Al4 Cu1 Ir3 La2 (space group C222), neutral copper antisite on the lanthanum site (CuLa), 30 atoms per supercell by hybrid DFT (HSE06) => density of states within about 0.4 eV of the Fermi energy 0.478 states/eV per atom
Mo5 Nb5 Si6 (space group P1) by DFT (r2SCAN) => density of states within about 0.4 eV of the Fermi energy 0.547 states/eV per atom
Cu3 O4 Sr1 (space group Pm-3n) by hybrid DFT (HSE06) => density of states within about 0.4 eV of the Fermi energy 0.323 states/eV per atom
tetragonal Pt3Al (space group P4/mbm), yttrium incorporated on the platinum sublattice (YPt) (site 2 of 3), 1-in-24 replacement by N12 => density of states within about 0.4 eV of the Fermi energy 0.455 states/eV per atom